Calculated properties

Q: What does r2SCAN give for the (110) surface of cubic perovskite CaCoH3 (remark: may be polar)?
A: The surface energy is 1.41 J/m².

Task: estimate the r2SCAN result for Pd2AgZn in P4/mmm, No. 123.
Answer: volume 15.0 Å3/atom

Experimentally, B2O3 (amorphous) has a formation enthalpy of -1254.5 kJ/mol, or -2.6005 eV/atom (298 K).
Q: What does r2SCAN give for B2O3 in Pbca, No. 61?
A: The formation energy per atom is -2.50 eV per atom.

Q: What does r2SCAN+rVV10 give for Cu7TlS in P4/nmm, No. 129?
A: The volume is 14.2 Å3/atom.

Q: What does r2SCAN give for the (20-21) surface of V2MoC3 in P-6m2, No. 187?
A: The surface energy is 2.39 J/m².

Q: What does HSEsol give for ZnSiSb2 in I-42d?
A: The calculated Eg^dir is 1.38 eV, the calculated E_gap with SO coupling is 0.97 eV, the density ρ is 5.22 g cm⁻³ and the formation energy ΔEcp relative to the most competing phases is 40 meV/atom.

Task: estimate the r2SCAN result for ordered Na1.5Li1.5Ge in P6_3/mcm, No. 193.
Answer: formation energy per atom -0.13 eV per atom

Q: What does r2SCAN+rVV10 give for CaLaAs2 in P4/mmm, No. 123?
A: The net magnetization is 0.00 μB per atom.

Q: What does r2SCAN+rVV10 give for TaNb2Ga2 in P4/mbm, No. 127?
A: The volume is 16.5 Å3/atom.

Task: estimate the derived from AMSET without the carriers' screening of phonons (r2SCAN's bands fitted to HSE06's, with spin-orbit coupling), and from the phonons' Boltzmann equation (r2SCAN+rVV10) result for Au3NbTe4 in Fmm2.
Answer: figure of merit zT at 900 K and optimal electron doping, with κl scaled from its 300 K value 3.70

Q: What does r2SCAN give for Ir2Pt6BeSi3 in F-43m?
A: The density ρ is 15.49 g cm⁻³, the formation energy ΔEcp relative to the most competing phases is 21 meV/atom, the cohesive energy Ec is 6.22 eV per atom and the total DOS at the Fermi energy is 0.31 per eV per atom.

Task: estimate the PBEsol result for Lu2SnC in R-3m, No. 166.
Answer: formation energy per atom -0.64 eV per atom

Task: estimate the r2SCAN result for Sc4Ir7Ge6 in Im-3m.
Answer: shear modulus 112 GPa and modulus of elasticity 282 GPa

Task: estimate the r2SCAN with independent particles and HSE06's gap result for Zn3ZrTi2N6 in P31m, No. 157 (gap: HSE06, wavelength: 589, thickness: 500).
Answer: spread of the absorption onset energy E_onset between polarisations 0.32 eV, linear absorption coefficient at a wavelength of 589 nm 0.00 per μm, maximum theoretical power conversion efficiency (PCE) of a solar absorber layer 500 nm thick 4.8 % and electronic contribution to the relative permittivity at the independent-particle level 8.27

Task: estimate the r2SCAN result for YSi8O in R-3m.
Answer: calculated Eg 0.83 eV

Q: What does r2SCAN+U give for Cu2Ta4O11 in C2/c?
A: The net magnetization is 0.00 μB per atom.